Calculated properties

PBEsol run on Ag4Si (Cmmm) finished: electron-phonon resistivity at 300 K = 10 micro-ohm cm
PBEsol run on Ta2WCN2 (Pm), at the lattice parameters of Ta2NbCN2 finished: electron-phonon resistivity at 300 K = 18 micro-ohm cm
PBEsol run on PtAl7 (Fmmm) finished: electron-phonon resistivity at 300 K = 13 micro-ohm cm
PBEsol run on CaZnGeH (P4/nmm) finished: electron-phonon resistivity at 300 K = 18 micro-ohm cm